| crystal | space group | functional | result |
|---|---|---|---|
| AgInF<sub>5</sub> | Immm | r2SCAN meta-GGA | first-neighbor distance r(Ag–F) 2.02 Å; first-neighbor distance r(In–F) 2.04 Å |
| GaTh5Se4 | I4/m | r2SCAN+rVV10 | first-neighbor distance r(Ga–Th) 2.95 Å; first-neighbor distance r(Th–Se) 2.97 Å |
| Ni | I4/mmm | r2SCAN meta-GGA | first-neighbor distance r(Ni–Ni) 2.41 Å |
| La<sub>3</sub>TeI<sub>7</sub> | P3m1 | r2SCAN+rVV10 | first-neighbor distance r(La–Te) 3.11 Å; first-neighbor distance r(La–I) 3.18 Å |
| Hf4MoIr3 | I4/mmm | r2SCAN meta-GGA | first-neighbor distance r(Hf–Ir) 2.82 Å; first-neighbor distance r(Hf–Mo) 2.83 Å |
| Pr<sub>7</sub>AlBr<sub>12</sub> | R-3 | r2SCAN+rVV10 | first-neighbor distance r(Pr–Al) 2.89 Å; first-neighbor distance r(Pr–Br) 2.98 Å |
| CaCuSn | P-6m2 | r2SCAN meta-GGA | first-neighbor distance r(Cu–Sn) 2.64 Å; first-neighbor distance r(Ca–Cu) 3.24 Å |
| YRhAl<sub>2</sub> | Cmcm | r2SCAN meta-GGA | first-neighbor distance r(Rh–Al) 2.54 Å; first-neighbor distance r(Y–Rh) 2.80 Å |
| Ca<sub>2</sub>YTaO<sub>6</sub> | Pc | r2SCAN meta-GGA | first-neighbor distance r(Ta–O) 1.97 Å; first-neighbor distance r(Y–O) 2.21 Å; first-neighbor distance r(Ca–O) 2.24 Å |
| Hg<sub>5</sub>Tl<sub>2</sub>Te | Cm | r2SCAN meta-GGA | first-neighbor distance r(Hg–Hg) 3.03 Å; first-neighbor distance r(Tl–Te) 3.12 Å; first-neighbor distance r(Hg–Tl) 3.16 Å |
| LiSn<sub>2</sub>Br<sub>6</sub> | Pnnm | r2SCAN+rVV10 | first-neighbor distance r(Li–Br) 2.75 Å; first-neighbor distance r(Sn–Br) 2.82 Å |
| Ca3AgBi3 | C2/m | r2SCAN+rVV10 | first-neighbor distance r(Ag–Bi) 2.85 Å; first-neighbor distance r(Ca–Ag) 3.14 Å; first-neighbor distance r(Ca–Bi) 3.20 Å |
| Th2Ni2Te | C2/m | r2SCAN meta-GGA | first-neighbor distance r(Ni–Ni) 2.34 Å; first-neighbor distance r(Th–Ni) 2.73 Å; first-neighbor distance r(Th–Te) 3.30 Å |
| LaPd<sub>4</sub>Cu | P-6m2 | r2SCAN meta-GGA | first-neighbor distance r(Pd–Cu) 2.64 Å; first-neighbor distance r(Pd–Pd) 2.65 Å; first-neighbor distance r(La–Pd) 3.10 Å |
| AgPbFeF<sub>6</sub> | P4<sub>2</sub>nm | r2SCAN+U | first-neighbor distance r(Fe–F) 1.94 Å; first-neighbor distance r(Ag–F) 2.39 Å; first-neighbor distance r(Pb–F) 2.41 Å |
| Sr<sub>3</sub>NiAu | C2/m | r2SCAN meta-GGA | first-neighbor distance r(Ni–Ni) 2.24 Å; first-neighbor distance r(Sr–Ni) 2.88 Å; first-neighbor distance r(Au–Au) 3.08 Å; first-neighbor distance r(Sr–Au) 3.21 Å |
| Pd<sub>4</sub>Pt<sub>5</sub>Zn | P4/mmm | r2SCAN meta-GGA | first-neighbor distance r(Pt–Zn) 2.65 Å; first-neighbor distance r(Pd–Pd) 2.77 Å; first-neighbor distance r(Pd–Pt) 2.77 Å |
| Sr<sub>3</sub>Au<sub>4</sub>In | Immm | r2SCAN meta-GGA | first-neighbor distance r(Au–Au) 2.76 Å; first-neighbor distance r(Au–In) 2.80 Å; first-neighbor distance r(Sr–Au) 3.20 Å |
| Sr2ScPt7P3 | I-4m2 | r2SCAN meta-GGA | first-neighbor distance r(Pt–P) 2.36 Å; first-neighbor distance r(Pt–Pt) 2.83 Å; first-neighbor distance r(Sc–Pt) 2.83 Å; first-neighbor distance r(Sr–P) 3.08 Å |
| Nb6GaC4 | Cmcm | r2SCAN meta-GGA | first-neighbor distance r(Nb–C) 2.13 Å; first-neighbor distance r(Nb–Ga) 2.61 Å |
| Zr<sub>3</sub>Ti<sub>3</sub>SiAs<sub>2</sub> | P-62m | r2SCAN meta-GGA | first-neighbor distance r(Ti–Si) 2.53 Å; first-neighbor distance r(Ti–As) 2.70 Å; first-neighbor distance r(Zr–Si) 2.83 Å |
| ScTiW<sub>2</sub>C<sub>3</sub> | Cm | r2SCAN meta-GGA | first-neighbor distance r(W–C) 2.05 Å; first-neighbor distance r(Ti–C) 2.12 Å; first-neighbor distance r(Sc–C) 2.24 Å |
| Tl<sub>3</sub>Ge<sub>2</sub>Cl<sub>7</sub> | I4/mmm | r2SCAN+rVV10 | first-neighbor distance r(Ge–Cl) 2.57 Å; first-neighbor distance r(Tl–Cl) 3.04 Å |
| KLiPuSe<sub>3</sub> | Cmcm | r2SCAN+rVV10 | first-neighbor distance r(Li–Se) 2.50 Å; first-neighbor distance r(Pu–Se) 2.83 Å; first-neighbor distance r(K–Se) 3.30 Å |
| ZrPS | P4/nmm | r2SCAN meta-GGA | first-neighbor distance r(P–P) 2.56 Å; first-neighbor distance r(Zr–P) 2.70 Å; first-neighbor distance r(Zr–S) 2.72 Å |
| C<sub>13</sub>H<sub>13</sub>BrF<sub>3</sub>NO<sub>5</sub> | P-1 | r2SCAN+rVV10 | first-neighbor distance r(H–O) 0.98 Å; first-neighbor distance r(H–N) 1.01 Å; first-neighbor distance r(C–H) 1.08 Å; first-neighbor distance r(C–O) 1.22 Å; first-neighbor distance r(C–F) 1.33 Å; first-neighbor distance r(C–C) 1.39 Å |
| CoRh<sub>2</sub>Te<sub>6</sub> | C2/m | r2SCAN+rVV10 | first-neighbor distance r(Co–Te) 2.54 Å; first-neighbor distance r(Rh–Te) 2.64 Å |
| TiTaGe | P-62m | r2SCAN meta-GGA | first-neighbor distance r(Ti–Ge) 2.50 Å; first-neighbor distance r(Ta–Ge) 2.74 Å |
| BaY<sub>2</sub>F<sub>8</sub> | P4/mmm | r2SCAN meta-GGA | first-neighbor distance r(Y–F) 2.29 Å; first-neighbor distance r(Ba–F) 2.66 Å |
| La<sub>2</sub>IrGa<sub>12</sub> | P4/nbm | r2SCAN meta-GGA | first-neighbor distance r(Ga–Ga) 2.46 Å; first-neighbor distance r(Ir–Ga) 2.54 Å; first-neighbor distance r(La–Ga) 3.19 Å |
| Rb<sub>2</sub>HgBrCl<sub>3</sub> | Immm | r2SCAN+rVV10 | first-neighbor distance r(Hg–Cl) 2.62 Å; first-neighbor distance r(Hg–Br) 2.73 Å; first-neighbor distance r(Rb–Cl) 3.19 Å |
| Hf4ZnC2 | Cmcm | r2SCAN meta-GGA | first-neighbor distance r(Hf–C) 2.26 Å; first-neighbor distance r(Hf–Zn) 2.67 Å |